beta-Si3N4 (0001) surface, 6.0 NH2/nm² + 6.0 NH/nm², reaction N-H* + WF6 → N-WF5* + HF (first ligand exchange), 1.50 nm² simulation cell
functional: rev-vdW-DF2//r2SCAN+rVV10
remark: not checked against measurements; other bonds change too
adsorption energy before reaction (negative if bound): -0.81 eV
reaction energy (from the separated reactants to the separated products): -0.58 eV
reaction energy (from the separated reactants to the adsorbed products, before desorption): -0.52 eV
desorption energy of the gaseous product: -0.06 eV

clean Si0.5Ge0.5(001)-2×1, reaction AsH3(g) → AsH2* + H* (dissociative adsorption) at the two atoms of one dimer (bare Si and bare Si), 2.46 nm² cell
functional: r2SCAN+rVV10
remark: not checked against measurements; one random arrangement of the alloy
adsorption energy before reaction (negative if bound): -1.08 eV
reaction energy (from the separated reactants to the product): -2.46 eV

bare amorphous HfO2 surface, etch step HF(g) → F (on 1 Hf) + H (on 1 O) (HF splitting its H-F bond, starting over Hf and O), in-plane supercell area: 1.19 nm2
functional: HSE06-D3(BJ)//r2SCAN+rVV10
remark: not checked against measurements; one patch of a glass that a learned potential made
adsorption energy before reaction (negative if bound): -0.44 eV
reaction energy (from the separated reactants to the product): -2.36 eV

silicon (100)-(2×1) with a single fluorine on each dimer atom, etch step F2(g) → F (on a further Si) + F (on its neighbour Ge and a further Si), with the surface's Ge-Si parted (the first reaction of F2 near the Si-Ge back bond of (*Ge)2SiF2; once the site has reacted with 1 F2; Ge in place of two of the site's Si neighbours), in-plane supercell area: 1.18 nm2
functional: r2SCAN+rVV10
remark: not checked against measurements
adsorption energy before reaction (negative if bound): -0.18 eV
reaction energy (from the separated reactants to the product): -5.73 eV

α-cristobalite SiO2(101) with 4.9 ≡Si-OH per nm² (one OH per surface Si bearing it), etch step (*O)2SiF2 + HF(g) → (*O)SiF3 + *OH (HF breaking the Si-O back bond; once the site has reacted with 1 HF), in-plane supercell area: 1.63 nm2
functional: r2SCAN+rVV10
remark: not checked against measurements
adsorption energy before reaction (negative if bound): -0.67 eV
reaction energy (from the separated reactants to the product): -0.33 eV
reaction energy (from the separated reactants to the product, at the best site found): -0.50 eV

hydroxylated ZnO (wurtzite) (0001), 5.6 bridging OH/nm^2, reaction O-H* + SiH3(NiPr2) → O-SiH3* + HNiPr2 (first ligand exchange), 1.08 nm² simulation cell
functional: HSE06-D3(BJ)//r2SCAN+rVV10
remark: not checked against measurements; other bonds change too; the polar slab has an unscreened field
adsorption energy before reaction (negative if bound): -1.58 eV

ZrF4(100) in the β phase, ligand transfer F* + HI → I* + HF, which hands I to a top Zr atom (originally bonded to 6 F), in-plane supercell area: 1.54 nm2
functional: ωB97M-V//r2SCAN+rVV10
remark: not checked against measurements
adsorption energy before reaction (negative if bound): -0.60 eV
reaction energy (from the separated reactants to the separated products): 0.42 eV
reaction energy (from the separated reactants to the adsorbed products, before desorption): -0.06 eV
desorption energy of the gaseous product: 0.48 eV

clean Si(001) 2×1, reaction AsH3(g) → AsH2* + H* (dissociative adsorption; AsH2 goes to the Si atom and H to the C atom) at the two atoms of one dimer (bare Si and bare C), 2.36 nm² simulation cell
functional: rev-vdW-DF2//r2SCAN+rVV10
remark: not checked against measurements
adsorption energy before reaction (negative if bound): -0.55 eV
reaction energy (from the separated reactants to the product): -2.40 eV

fluorinated α-Al2O3(0001), θ(F) = 15.3 nm⁻², ligand transfer F* + HI → I* + HF, which hands I to a top Al atom (originally bonded to 3 O and 3 F), in-plane supercell area: 1.37 nm2
functional: RPBE//r2SCAN+rVV10
remark: not checked against measurements
adsorption energy before reaction (negative if bound): 0.08 eV
reaction energy (from the separated reactants to the separated products): 2.09 eV
reaction energy (from the separated reactants to the adsorbed products, before desorption): 2.15 eV
desorption energy of the gaseous product: -0.06 eV

clean GaN(10-10), reaction N2H4(g) → N2H3* + H* (dissociative adsorption; N2H3 goes to the Ga atom and H to the N atom) at two bonded surface atoms (bare Ga and bare N), 1.32 nm² cell
functional: RPBE//r2SCAN+rVV10
remark: not checked against measurements
adsorption energy before reaction (negative if bound): -1.23 eV
reaction energy (from the separated reactants to the product): -2.16 eV

bare (110) surface of rutile TiO2, ligand transfer O* + SOCl2 → O-SOCl* + Cl*, which hands Cl to a top Ti atom (originally bonded to 5 O), in-plane supercell area: 1.15 nm2
functional: ωB97M-V//r2SCAN+rVV10
remark: not checked against measurements; sensitive to the slab's thickness
adsorption energy before reaction (negative if bound): -1.10 eV
reaction energy (from the separated reactants to the product): -2.32 eV

TiN(100) clean surface, reaction Si2H6 → SiH3* + SiH3* (dissociative adsorption), 1.16 nm² simulation cell
functional: rev-vdW-DF2//r2SCAN+rVV10
remark: not checked against measurements
adsorption energy before reaction (negative if bound): -0.77 eV
reaction energy (from the separated reactants to the product): -0.77 eV